First-principles data

r²SCAN+rVV10 run on film of hexagonal AuSn(101̄0) on trigonal BaMg₂P₂(101̄1) finished: minimum atom–atom distance between film and substrate = 2.62 Å, interface dipole potential step ΔV = 1.44 eV
r²SCAN+rVV10 run on film of hexagonal Mg(0001) on hexagonal Tm(0001) finished: work per unit area to separate the interface into two free surfaces = 1.94 J m-2, minimum atom–atom distance between film and substrate = 3.10 Å, Φ(Mg) − Φ(Tm) = 0.460 eV
r²SCAN+rVV10 run on film of cubic LiZn(100) on layered hexagonal MgMoN₂(101̄4), lattice match 2 finished: minimum atom–atom distance between film and substrate = 1.93 Å, interface dipole potential step ΔV = -0.418 eV
r²SCAN+rVV10 run on Cmcm HfGe2(010) on Pnma NiSi(001), fit 2 finished: work per unit area to separate the interface into two free surfaces = 2.93 J m-2, minimum atom–atom distance between film and substrate = 2.44 Å, Φ(HfGe₂) − Φ(NiSi) = -0.725 eV
r²SCAN+rVV10 run on film of monoclinic MoO₂(101̄) on rhombohedral KNdS₂(101̄4) (remark: this method failed a lab check: work of separation) finished: work per unit area to separate the interface into two free surfaces = 0.649 J m-2
r²SCAN+rVV10 run on film of cubic PbS(100) on PbFCl-type NdSF(001) finished: work per unit area to separate the interface into two free surfaces = 0.356 J m-2, minimum atom–atom distance between film and substrate = 3.14 Å, interface dipole potential step ΔV = -0.153 eV
r²SCAN+rVV10 with HSE06 band edges run on cubic ZnAl₂O₄(110)/cubic GaN(110) heterointerface finished: valence band lineup (ZnAl₂O₄ measured from GaN) = -1.51 eV, conduction band lineup (ZnAl₂O₄ measured from GaN) = 1.52 eV
r²SCAN+rVV10 run on film of face-centered cubic Pd(100) on olivine-type BeAl₂O₄(100) finished: minimum atom–atom distance between film and substrate = 2.20 Å, interface dipole potential step ΔV = 0.348 eV
r²SCAN+rVV10 run on film of orthorhombic BaCl₂(001) on rhombohedral Al₂O₃(011̄2) finished: work per unit area to separate the interface into two free surfaces = 0.692 J m-2, minimum atom–atom distance between film and substrate = 2.42 Å, interface dipole potential step ΔV = -0.298 eV
r²SCAN+rVV10 run on film of monoclinic Ta₂Se₃(101̄) on rhombohedral ZnPdF₆(011̄2) finished: minimum atom–atom distance between film and substrate = 1.95 Å, interface dipole potential step ΔV = -3.65 eV
r²SCAN+rVV10 with HSE06 band edges run on orthorhombic InGaN₂(100) [wurtzite (11-20)]/zinc-blende BN(100) heterointerface finished: valence band lineup (InGaN₂ measured from BN) = -0.353 eV, conduction band lineup (InGaN₂ measured from BN) = -4.55 eV
r²SCAN+rVV10 run on NiAs-type IrSb finished: mean atomic volume = 19.4 A^3/atom
r²SCAN+rVV10 run on P21 HfZrO4(001) [ferroelectric hafnia (100)] on P42/mnm MnF2(100), fit 2 finished: work per unit area to separate the interface into two free surfaces = 0.965 J m-2, minimum atom–atom distance between film and substrate = 2.06 Å, interface dipole potential step ΔV = -0.350 eV
r2SCAN run on W3Sb on amorphous ZrO2 (remark: a learned potential made the glass; this method failed a lab check: effective work function on HfO₂) finished: effective work function = 4.33 eV
r²SCAN+rVV10 run on film of B2 PrHg(100) on cubic BaF₂(111), lattice match 3 finished: minimum atom–atom distance between film and substrate = 2.42 Å, interface dipole potential step ΔV = 1.87 eV
r²SCAN+rVV10 run on film of inverse perovskite Ti₃AlN(100) on rhombohedral Bi₂Se₃(0001) finished: minimum atom–atom distance between film and substrate = 2.59 Å, interface dipole potential step ΔV = -1.47 eV
r²SCAN+rVV10 with HSE06 band edges run on orthorhombic TcP₃(100)/rhombohedral Al₂O₃(112̄3) heterointerface, lattice match 2 finished: valence band lineup (TcP₃ measured from Al₂O₃) = 2.37 eV, conduction band lineup (TcP₃ measured from Al₂O₃) = -4.88 eV
r²SCAN+rVV10 run on 2D heterostructure In2Se3-oct/SnSb₂Te₄ (remark: unreliable, as it has next to no gap) finished: interfacial binding energy (E_b) = 14.3 meV/Å², separation between the two sheets = 3.52 Å, potential step due to the interface dipole = 0.237 eV
r²SCAN+rVV10 run on Ti₅Te₄ (I4/m) finished: K_0 = 35 GPa
r²SCAN+rVV10 run on film of fcc Cu(111) on orthorhombic Ca₂SiO₄(100), lattice match 2 finished: minimum atom–atom distance between film and substrate = 2.29 Å, interface dipole potential step ΔV = 2.62 eV
r²SCAN+rVV10 run on film of CuAu-I-type MnPt(001) on cubic Rb₂Se(111) finished: minimum atom–atom distance between film and substrate = 2.70 Å, interface dipole potential step ΔV = 4.25 eV
r²SCAN+rVV10 with HSE06 band edges run on chalcopyrite CaGeN₂(100)/rhombohedral GeTe(112̄0) heterointerface finished: valence band lineup (CaGeN₂ measured from GeTe) = -1.74 eV, conduction band lineup (CaGeN₂ measured from GeTe) = 1.57 eV
r²SCAN+rVV10 run on PtSe2 on BiOI finished: interfacial binding energy (E_b) = 12.6 meV/Å², separation between the two sheets = 3.61 Å, potential step due to the interface dipole = 0.0478 eV
r²SCAN+rVV10 with HSE06 band edges run on L-Mg₂NF(101) covered by tetragonal MoO₂(100), lattice match 2 (remark: this method failed a lab check: a barrier's change between two metals on one substrate) finished: Schottky barrier height for electrons = 2.99 eV, Schottky barrier height for holes = 0.679 eV
r²SCAN+rVV10 run on P6/mmm TiB2(0001) on Fm-3m Cs2GeF6(111), fit 3 (remark: this method failed a lab check: work of separation) finished: work per unit area to separate the interface into two free surfaces = 0.255 J m-2
r²SCAN+rVV10 with HSE06 band edges run on ferroelectric orthorhombic HfO₂(100) covered by monoclinic Ta₂Se₃(101̄), lattice match 2 (remark: this method failed a lab check: a barrier's change between two metals on one substrate) finished: Schottky barrier height for electrons = 2.19 eV, Schottky barrier height for holes = 3.85 eV
r²SCAN+rVV10 run on Zn(101̄0)/WSi₂N₄ monolayer contact finished: vacuum level with the sheet relative to that without it = -0.326 eV
r²SCAN+rVV10 with HSE06 band edges run on trigonal SrZn₂As₂(0001)/monoclinic TaON(100) heterointerface finished: valence band lineup (SrZn₂As₂ measured from TaON) = 2.85 eV, conduction band lineup (SrZn₂As₂ measured from TaON) = 0.862 eV
r²SCAN+rVV10 with HSE06 band edges run on tetragonal CuAlS₂(110)/cubic InSb(110) heterointerface finished: valence band lineup (CuAlS₂ measured from InSb) = -1.07 eV, conduction band lineup (CuAlS₂ measured from InSb) = 1.97 eV
r²SCAN+rVV10 run on film of cubic KZnF₃(110) on tetragonal CdZnTe₂(100) [zincblende (110)], lattice match 2 finished: work per unit area to separate the interface into two free surfaces = 0.453 J m-2, minimum atom–atom distance between film and substrate = 1.96 Å, interface dipole potential step ΔV = 0.616 eV
r²SCAN+rVV10 with HSE06 band edges run on cubic BaZrO₃(100)/tetragonal Ba₂PbO₄(001) heterointerface finished: valence band lineup (BaZrO₃ measured from Ba₂PbO₄) = -0.356 eV, conduction band lineup (BaZrO₃ measured from Ba₂PbO₄) = 1.91 eV
r²SCAN+rVV10 with HSE06 band edges run on tetragonal Th₂N₂Te(102) covered by cubic YSe(100) (remark: this method failed a lab check: a barrier's change between two metals on one substrate) finished: Schottky barrier height for electrons = 0.435 eV, Schottky barrier height for holes = 1.61 eV